DFT results

TPSS predicts that the (010) surface of In3PAsSb (space group Imm2) (8.9 Å film) has an ionization potential (IP) of 4.68 eV. PBEsol gives Hg2SSe (11-20) (space group P3m1, no. 156) (8.7 Å thick film) an ionization potential (IP) of 5.66 eV. PW91 gives the (010) surface of SnGe2SeTe2 (space group Cm) (8.3 Å film) an ionization potential (IP) of 4.69 eV. r2SCAN+rVV10 predicts that a nanosheet of α-ZrNI (2-layer stack) has an ionization potential (IP) of 6.15 eV. PBEsol gives Al2NP (11-20) (space group P3m1, no. 156) (5.2 Å thick film) an ionization potential (IP) of 5.38 eV. PBEsol+D3(BJ) predicts that the (11-20) surface of CuPt-ordered InGaP2 (space group R3m) (4.0 Å film) has an ionization potential (IP) of 5.54 eV. PBE predicts that the (110) surface of rock-salt CaSe (space group Fm-3m) (4.2 Å film) has an ionization potential (IP) of 4.95 eV. HSE06@PBE predicts that a nanosheet of Mo3TeSe5 (remark: doubtful) has an ionization potential (IP) of 5.45 eV.